[r2SCAN molecular dynamics] reconstructed β-Si3N4(0001) surface, free of adsorbates, one impact of a neutral 25 eV H atom, incident along the normal, aimed at a point 0.1 Å from the highest Si atom, on a line that passes 0.10 Å from Si 0.6 Å below the top and 1.66 Å from N at the top, slab at 0 K, at the moment of the greatest force on the projectile (remark: the pseudopotentials make the closest collision's repulsion too low; one trajectory, not a mean): internuclear distance between the projectile and the closest Si atom = 0.69 Å, depth of the projectile relative to the highest host atom (positive below, negative above) = -0.05 Å, kinetic energy carried by the projectile = 0.62 eV
[r2SCAN] amorphous In-Zn oxide (In:Zn = 1:3), O atom (bonded to 1 In and 3 Zn; 3.40 Å from the defect) at an O vacancy holding one H (charge -1; as H on metal; the missing O was bonded to 1 In and 3 Zn; nearest metals Zn at 1.9 Å, Zn at 2.1 Å, Zn at 2.1 Å, In at 2.2 Å and Zn at 3.1 Å) (remark: not checked against measurements; a learned potential made the glass; it may ionize in a larger cell; metals trap two of the electrons, and in HSE06 such forms are almost never as stable as charge +1; without the cell's charged background, about 0.2 eV higher per unit of positive charge; with the core hole its sign may differ): initial-state ΔBE(O 1s) vs. the O mean in the defect-free film = -0.04 eV, O 1s binding energy shift in the initial-state approximation, relative to the same atom without the defect = 0.10 eV
[r2SCAN+rVV10 on rescaled r2SCAN geometries] Ti2AlC [P63/mmc], fluorine trapped by the titanium vacancy, F with 3 Ti neighbors, one Al vacates its site to form the antisite Al_Ti, incl. vacancy formation, μ_F from F2(g), μ_Ti from pure Ti (remark: not checked against measurements): solution energy without ZPE correction = -0.57 eV, zero-point-corrected dissolution energy (zero-point term from r²SCAN) = -0.54 eV
[r2SCAN+rVV10] short-circuited Pd(111)/HfO2(111)/Pd(111) capacitor with the film in the ferroelectric Pca2_1 phase, 6 cation planes thick, fcc Pd strained to fit the film, abrupt single-domain model, polarization counted from cubic fluorite, at the interface that the polarization points away from (remark: not checked against measurements): N_contacts/A for O(film)–Pd(electrode) = 6.7 per nm², shortest O(film)–Pd(electrode) distance = 2.00 Å, average O–Pd contact length (O in the film, Pd in the electrode) = 2.11 Å, N_contacts/A for Hf(film)–Pd(electrode) = 26.7 per nm², shortest Hf(film)–Pd(electrode) distance = 3.01 Å, average Hf–Pd contact length (Hf in the film, Pd in the electrode) = 3.42 Å
[HISS] rutile TiO2 [P42/mnm], Ni_Ti, spin state with total moment 0 μB for defect charge 0 and 1 μB for defect charge -1 (remark: the same atoms are lower as another defect; the spin is unsure; a lower electronic state was found; depends on the cell's size; the host also self-traps holes; such barriers missed their lab check, and real ones can be far lower): hole capture barrier Eb (classical, CCD, initial charge state q = -1) = 0.07 eV, Marcus-theory energy barrier to hole capture, initial charge -1 = 0.07 eV
[ωB97X-D3(BJ)] an intermediate of the gas-phase abstraction Ta(CH3)3Cl2 + SiCl3 → Ta(CH3)3Cl + SiCl4, doublet, with both the old and the new bonds, off the path: S − ΣS(free reactants) at 298 K, 1 bar = -179.8 J/(mol K), length of the extra tantalum-silicon bond connecting the two reaction partners = 2.69 Å, Ta-Si Mayer bond order (extra bond between the reactants) = 0.55, length of the extra tantalum-chlorine bond connecting the two reaction partners = 3.15 Å, Ta-Cl Mayer bond order (extra bond between the reactants) = 0.17, total Hirshfeld charge of the reactant 1 fragment = 0.00 e
[r2SCAN] Hf at the Σ9 (221)[1-10] symmetric tilt grain boundary in fcc Cu, substituting for Cu 3.4 Å from the boundary plane, one solute atom per 0.77 nm² (remark: this method missed its lab check): energy of the segregated solute minus that of the solute on a substitutional site in bulk Cu = -0.20 eV
[r2SCAN + a Boltzmann size-effect model] CaNiIn4 [Cmcm], (110) top surface, current along [001], single crystal with fully diffuse surfaces (remark: not checked against measurements; its bulk resistivity comes from a calculation that missed its lab check): resistivity at 295 K for a film thickness of 5 nm = 34.9 micro-ohm cm, resistivity at 295 K for a film thickness of 10 nm = 25.6 micro-ohm cm, resistivity at 295 K for a film thickness of 20 nm = 20.3 micro-ohm cm
[r2SCAN+rVV10] vacancy-compensated Ca-doped Hf0.75Zr0.25O2 (monoclinic, P21/c) with 6.25% Ca on cation sites and 3.12% vacancies on O sites, zero external stress, random alloy modelled by one Hf23Zr7Ca2O62 SQS (remark: not checked against measurements): ΔE relative to the polar Pca2_1 phase = -29.3 meV per formula unit
[rev-vdW-DF2] ALD surface step CH3CH2OH* + F* → CH3CH2O* + HF* on Ru(0001) with 11.8 nm⁻² of preadsorbed F, slab cell with a surface area of 1.02 nm² (remark: this method missed its lab check on clean surfaces' barriers): E_act vs. separately adsorbed reactants = 1.25 eV
[r2SCAN on r2SCAN+rVV10 geometries] OSG network (SiCOH) of composition Si30C10O55H30 with a third as many CH3 groups as silicon atoms, reaction Si-CH3 + CH3OH → Si-OCH3 + CH4 of one molecule with one Si-CH3 bond, bond length 1.83 Å at one typical site, attacked Si: O 1.61, 1.62, 1.64 Å, C 1.83 Å, leaving C neighbours 3 H and 1 Si, angles with the bond 110°, 111°, 112° (remark: barely checked against measurements; the glass is a bond-switching model; probably about 0.2 eV too low, to judge by coupled cluster on molecules): barrier height ΔE‡ relative to the infinitely separated molecule and glass = 1.83 eV, transition-state energy above the molecule's lowest state beside the bond = 1.71 eV
[DD-PBE0 on HSE06 geometries] ordered Hf0.5Zr0.5O2 [Pc], (La_Zr–Sc_Hf) defect complex, polar orthorhombic phase, Hf and Zr in alternate (001) planes, charge -1, spin 1/2, about C1 symmetry, nucleus: Sc with 7 O at 2.03 to 2.40 Å, part of the defect, 2.09 Å from the atom with the most spin (remark: this charge is never the stable one): Voronoi spin population of the atom = -0.010 electrons
[r2SCAN] an N vacancy with added 2 H near the interface of pseudomorphic Al0.25Ga0.75N on GaN(0001), 1.0 Å into the Al0.25Ga0.75N from interface 1, the Ga face, (0001), of GaN against Al0.25Ga0.75N (remark: one site in one model; not checked against measurements): passivation reaction energy relative to H2 molecules, with the Fermi level at GaN midgap (negative if exothermic) = 0.35 eV
[r2SCAN on HSE06 geometries] rutile GeO2, Ni_Ge, charge -2, spin 1, about D2h symmetry, nucleus: Ni with 6 O at 1.99 to 2.01 Å, part of the defect and with the most spin (remark: transition-metal guests' couplings missed their lab check; much of the isotropic part may be the PAW potential's error; the orbital term is left out, and may be large): A_iso(⁶¹Ni) = 63.6 MHz
[ωB97M-V//r2SCAN+rVV10 with a CCSD(T) cluster correction] Ge(001)-2x1:H, reaction Si3H8(g) + H* → Si2H5* + SiH4(g) (exchange with a surface group; the molecule's Si atom gives one of its own H atoms to the leaving group, and takes the surface's) at a surface Sn atom next to Ge, in-plane supercell area 2.56 nm² (remark: not checked against measurements; a lower path may exist): ΔE‡ (from the adsorbed state) = 1.86 eV, transition-state energy relative to the separated reactants = 1.25 eV, reverse reaction barrier relative to the adsorbed product state = 2.14 eV, overall energy barrier including desorption (largest rise from any state to a later one) = 1.86 eV
[rev-vdW-DF2] α-cristobalite SiO2(101) with a single-silanol density of 4.9 nm⁻², band of the rock of CH3 bonded to N (mixed with the antisymmetric deformation of CH3 bonded to N; the highest in wavenumber of 3 such; 3 modes per cell) at the reacting site after the step O-H* + HfCp(NMe2)3 → O-Hf(NMe2)3* + CpH, 1.6 nm² per periodic cell (remark: not checked against measurements; the product may have lower forms): IIR per cell (E ⊥ surface) = 16 km/mol
[r2SCAN on r2SCAN+rVV10 geometries] clean, dimerized Si0.5Ge0.5(100) with p(2x2) dimer buckling, surface Si atom (bonded to Si and 2 Ge, and to N of the adsorbate; 0.5 Å below the adsorbate-free surface's top heavy atom) beside reacted Sn(NMe2)4 (split into C6H18N3Sn (on Ge and Si) and C2H6N (on Si)), coverage = 0.82/nm2 (remark: one random arrangement of the alloy; other products may be lower): ground-state q_Bader(Si) = 0.65 e, Bader charge on core-ionised Si, counting the hole's positive charge = -0.13 e
[LAK with a full core hole on r2SCAN geometries] a-InGaZnO4 (cooling rate 270 K/ps), O atom (neighbours Ga at 2.01 Å (which has 5 O), In at 2.11 Å (5 O), In at 2.17 Å (6 O); 2.05 Å from the defect) at an O vacancy (charge +2; the missing O was bonded to 3 In and 1 Ga; nearest metals In at 2.0 Å, In at 2.2 Å, Ga at 2.8 Å, In at 2.8 Å and In at 3.5 Å), broadening width 1 eV, energies corrected to reproduce the experimental peak in ZnO (remark: such values missed their lab check; a learned potential made the glass; the structure isn't a minimum in HSE06; includes a lasting rearrangement of the glass): X-ray absorption onset E_onset at the O K edge (0.25 Mb criterion) = 530.95 eV, normalized first moment of the O K-edge XAS spectrum over 528–548 eV = 538.23 eV, energy of the 1st of 3 peaks in the oxygen K-edge X-ray absorption spectrum = 532.7 eV, O K-edge absorption peak energy (2nd of 3 peaks) = 541.6 eV, O K-edge absorption peak energy (3rd of 3 peaks) = 544.7 eV
[PBEsol] Zn-Hf co-doped h-BN-like AlN (8.33% Zn, 8.33% Hf of cation sites), constrained to be planar, film constrained in plane to the (0001) net of the wurtzite phase, equibiaxial strain -1%, alloy modeled by one Al40Zn4Hf4N48 SQS (remark: not checked against measurements): a = 3.137 Å, c-axis lattice parameter = 4.580 Å
[LAK on r2SCAN geometries] a-Ga2O3, O atom (bonded to 3 Ga; 2.60 Å from the defect) at an O vacancy with one H 2.1 Å away (charge -1; as H on metal; the missing O was bonded to 3 Ga; the metals nearest to the vacant site are Ga at 1.4 Å, Ga at 1.6 Å, Ga at 2.2 Å, Ga at 3.2 Å and Ga at 3.6 Å) (remark: such values missed their lab check; a learned potential made the glass; metals trap two of the electrons): ¹⁷O quadrupolar coupling constant C_Q = 6.08 MHz
[RPBE//rev-vdW-DF2] the reaction SiHF3* → SiF3* + H* on Rh(100) (remark: not checked against measurements): ΔrE for separately adsorbed species = -1.08 eV
[r2SCAN+rVV10] polar Pca2₁ phase of Hf0.5Zr0.5O2 with 6.25 cat.% Al and 6.25 cat.% Ta, Hf14Zr14Al2Ta2O64 SQS (one configuration), (001) film strained biaxially by 0%, collective polarization reversal with role reversal of polar and spacer layers: average displacement of the anions with respect to the cations = 0.505 Å, path-averaged dynamical charge of the anion = -1.96 e
[ωB97M-V/SMD//B3LYP-D4] the second transition state in the aqueous cleavage of the Si-Si bond of Si(SiH3)2F-SiH3 (a cluster model of silicon) by HF with H3O⁺, 3 further explicit waters, etchant at 1 mol/L, its parts already together, associative path; at this point: Si-Si breaks and 3 H transfers: IAO net charge q(Si) of the central atom = 1.13 e, IAO charge on the leaving Si = -0.20 e
[PW6B95-D3(BJ)//ωB97X-D3(BJ)] gas-phase reaction of Pt(CH2CHCH2)2 with CH3CH2I giving the oxidative-addition product Pt(CH2CHCH2)2(C2H5)I (remark: the same calculation in ωB97M-V missed its lab check on transition metals' reaction enthalpies): enthalpy change of the reaction at 298 K = -7.5 kJ/mol